According to r²SCAN with HSE06 band edges, Li on Dy's site in Dy2O3 (Ia-3) (on the 8a site with 6 O neighbours at a mean 2.28 Å, with the pure elements as reservoirs) (remark: the guest's 4f shell is frozen; not checked against measurements) has a defect formation energy at mid-gap of 6.48 eV and a lowest-formation-energy charge state at midgap of -2 e.
According to DFT-HSE06, tantalum replacing lanthanum in rhombohedral LaAlO3 (chemical potentials referenced to the elemental phases) (remark: a hybrid suits this metal reservoir poorly; not checked against measurements) has a defect formation energy at mid-gap of 4.44 eV, a lowest-formation-energy charge state at midgap of 2 e, a formation energy at the VBM for charge state +2 of -1.04 eV, a formation energy at the VBM for charge state +1 of 2.48 eV, a formation energy at the VBM for charge state 0 of 6.59 eV and a formation energy at the VBM for charge state -1 of 11.81 eV.
According to rev-vdW-DF2 with HSE06 band edges, selenium replacing nitrogen in Ta3N5 (Cmcm, No. 63) (8f position, 3-fold Ta coordination at mean distance 2.01 Å, μi set to the elemental phases) (remark: not checked against measurements) has a defect formation energy at mid-gap of 1.88 eV and a lowest-formation-energy charge state at midgap of 1 e.
At the DFT-HSE06 level, gold replacing titanium in anatase TiO2 (chemical potentials referenced to the elemental phases) (remark: a hybrid suits this metal reservoir poorly; not checked against measurements) shows a defect formation energy at mid-gap of 12.11 eV, a lowest-formation-energy charge state at midgap of 1 e, a formation energy at the VBM for charge state +1 of 10.27 eV, a formation energy at the VBM for charge state -1 of 14.24 eV and a formation energy at the VBM for charge state -3 of 19.73 eV.
At the rev-vdW-DF2 with HSE06 band edges level, germanium replacing phosphorus in ordered In0.5Al0.5P (P-4m2, No. 115) (chemical potentials referenced to the elemental phases) (remark: not checked against measurements) shows a defect formation energy at mid-gap of 1.50 eV and a lowest-formation-energy charge state at midgap of -1 e.
According to rev-vdW-DF2 with HSE06 band edges, rhodium replacing hafnium in ordered Hf0.5Zr0.5O2 (Cmmm, No. 65) (chemical potentials referenced to the elemental phases) (remark: not checked against measurements) has a defect formation energy at mid-gap of 8.54 eV and a lowest-formation-energy charge state at midgap of -1 e.
According to r²SCAN with HSE06 band edges, arsenic replacing zinc in zinc-blende ZnS (chemical potentials referenced to the elemental phases) (remark: not checked against measurements) has a defect formation energy at mid-gap of 3.62 eV and a lowest-formation-energy charge state at midgap of 1 e.
At the DFT-HSE06 level, silicon in an interstitial position in ordered In0.25Al0.75P (P-43m, No. 215) (ordered alloy, chemical potentials referenced to the elemental phases) (remark: a lower state may be missing; not checked against measurements) shows a defect formation energy at mid-gap of 3.83 eV, a lowest-formation-energy charge state at midgap of 2 e, a formation energy at the VBM for charge state +2 of 1.43 eV and a formation energy at the VBM for charge state -2 of 8.60 eV.
At the rev-vdW-DF2 with HSE06 band edges level, argon in an interstitial position in α-quartz GeO2 (P3121, No. 152) (chemical potentials referenced to the elemental phases) (remark: a lower state may be missing; not checked against measurements) shows a defect formation energy at mid-gap of 2.54 eV and a lowest-formation-energy charge state at midgap of 0.00 e.
According to r²SCAN with HSE06 band edges, interstitial Ru in MgZn7Se8 (F-43m) (an ordered alloy, with the pure elements as reservoirs) (remark: a lower state may be missing; not checked against measurements) has a defect formation energy at mid-gap of 3.25 eV and a lowest-formation-energy charge state at midgap of 1 e.
At the r²SCAN+rVV10 with HSE06 band edges level, platinum replacing antimony in BiSbTe3 (P2/m, No. 10) (ordered alloy, chemical potentials referenced to the elemental phases) (remark: an unsure finite-size correction; not checked against measurements) shows a defect formation energy at mid-gap of 0.40 eV and a lowest-formation-energy charge state at midgap of 1 e.
At the DFT-HSE06 level, fluorine replacing nitrogen in sinoite (Si2ON2) (chemical potentials referenced to the elemental phases) (remark: not checked against measurements) shows a defect formation energy at mid-gap of 1.48 eV and a formation energy at the VBM for charge state 0 of 1.48 eV.
At the DFT-HSE06 level, iodine replacing sulfur in ordered GeSe0.75S0.25 (P-1, No. 2) (ordered alloy, chemical potentials referenced to the elemental phases) (remark: not checked against measurements) shows a defect formation energy at mid-gap of 0.99 eV, a lowest-formation-energy charge state at midgap of 1 e and a formation energy at the VBM for charge state +1 of 0.25 eV.
At the rev-vdW-DF2 with HSE06 band edges level, nickel replacing cadmium in CdTe (chemical potentials referenced to the elemental phases) (remark: not checked against measurements) shows a defect formation energy at mid-gap of 1.51 eV and a lowest-formation-energy charge state at midgap of 0.00 e.
At the r²SCAN+rVV10 with HSE06 band edges level, Ta on Mg's site in Mg3CdTe4 (P-43m) (an ordered alloy, with the pure elements as reservoirs) (remark: not checked against measurements) shows a defect formation energy at mid-gap of 3.71 eV and a lowest-formation-energy charge state at midgap of 1 e.
At the rev-vdW-DF2 with HSE06 band edges level, gadolinium replacing aluminum in ordered Ga0.25Al0.75P (P-43m, No. 215) (ordered alloy, chemical potentials referenced to the elemental phases) (remark: the guest's 4f shell is frozen; not checked against measurements) shows a defect formation energy at mid-gap of 0.58 eV and a lowest-formation-energy charge state at midgap of 0.00 e.